{"compound": "tetragonal CsLaTi2O6", "space_group": "P4/mmm", "method": "DFT (PBE)", "remark": "doubtful", "hole mass (harmonic mean over directions) [m_e]": 1.685}
{"compound": "ordered Sn0.5Ge0.5Se", "system": "two-dimensional (2D) nanosheet, biaxially strained in plane by +1%", "method": "DFT (PBEsol)", "hole mass (harmonic mean over directions) [m_e]": 0.163, "energy relative to the unstrained cell [meV/atom]": 1.559, "mean in-plane stress, positive in tension [N/m]": 0.637}
{"compound": "orthorhombic W2MoO9", "space_group": "Cmmm", "method": "DFT (PBEsol)", "remark": "doubtful: the gap is so narrow that the bands may be inverted", "hole mass (harmonic mean over directions) [m_e]": 1.851}
{"compound": "tetragonal TlYGe2N4", "space_group": "I-4", "method": "DFT (PBEsol)", "hole mass (harmonic mean over directions) [m_e]": 0.958}
{"compound": "rhombohedral BaFe2HfO6", "space_group": "R3", "method": "DFT (PBE)", "hole mass (harmonic mean over directions) [m_e]": 2.254, "largest spin moment on one atom [μB]": 3.910}
{"compound": "RbNaLi2O2", "space_group": "Pmn21", "system": "+2.4% uniaxial strain along [001], other dimensions held", "method": "PBE+D4", "hole mass (harmonic mean over directions) [m_e]": 1.905}
{"compound": "rhombohedral ScSbSe2Te", "space_group": "R3m", "method": "PBE+D3(BJ)", "hole mass (harmonic mean over directions) [m_e]": 0.776, "shear modulus (Hill average) [GPa]": 22.32, "Young's modulus (Hill average) [GPa]": 55.89, "elastic constant C11 [GPa]": 82.76, "elastic constant C12 [GPa]": 26.87}
{"compound": "orthorhombic ordered Hf0.75Zr0.25O2", "space_group": "Pmm2", "system": "+1% [001] uniaxial strain, lateral dimensions fixed", "method": "DFT (LDA)", "remark": "doubtful", "hole mass (harmonic mean over directions) [m_e]": 1.232}
{"compound": "tetragonal ordered Hf0.5Zr0.5O2", "space_group": "P-4m2", "method": "SCAN", "remark": "doubtful", "hole mass (harmonic mean over directions) [m_e]": 1.562}
{"compound": "rhombohedral ordered Hf0.4Zr0.6O2", "space_group": "R-3m", "system": "P = 4 GPa", "method": "DFT (PBEsol)", "hole mass (harmonic mean over directions) [m_e]": 0.703}
{"compound": "Ruddlesden-Popper strontium orthotitanate", "space_group": "I4/mmm", "system": "(110) biaxial strain, ε = +1%", "method": "PW91", "remark": "doubtful", "hole mass (harmonic mean over directions) [m_e]": 1.496}
{"compound": "monoclinic ordered CdW0.5Mo0.5O4", "space_group": "P2", "system": "+2.4% uniaxial strain parallel to [001]", "method": "DFT (PBEsol)", "remark": "doubtful", "hole mass (harmonic mean over directions) [m_e]": 1.656}
{"compound": "monoclinic ordered GeS0.25Se0.5Te0.25", "space_group": "Pm", "method": "rVV10", "hole mass (harmonic mean over directions) [m_e]": 0.481, "shear modulus (Hill average) [GPa]": 13.62, "Young's modulus (Hill average) [GPa]": 34.98, "Poisson's ratio (Hill average)": 0.284}
{"compound": "trigonal tin dioxide", "space_group": "P3121", "system": "(10-10) biaxial strain, ε∥ = +1%, ε⊥ = 0", "method": "DFT (LDA)", "hole mass (harmonic mean over directions) [m_e]": 3.436, "energy relative to the unstrained cell [meV/atom]": -0.115, "mean in-plane stress, positive in tension [GPa]": 0.309}
{"compound": "Ba2ZrTiO6", "space_group": "P4/mmm", "system": "at 4 GPa", "method": "PBE+U", "remark": "doubtful", "hole mass (harmonic mean over directions) [m_e]": 1.236}
{"compound": "rhombohedral ordered ScIn0.5Ga0.5O3", "space_group": "R3", "method": "DFT (r2SCAN)", "remark": "doubtful", "hole mass (harmonic mean over directions) [m_e]": 2.269}